Calculated properties

Compound & Symmetry & System & Method & Remark & Result \\
\hline
Ga6Ni5Mn & Immm & under biaxial strain of -1% in the (001) plane & DFT-HSE06 & not the ground state; doubtful: it relaxed to a cell whose proportions differ from the given one's by over 8% & magnetization M 0.4 Bohr magnetons per atom \\
Sr4Ba2N3H3 & C2/m & +1.5% equibiaxial strain in (010), other strain components zero & vdW-DF2 & - & computed E_g^dir 1.926 eV \\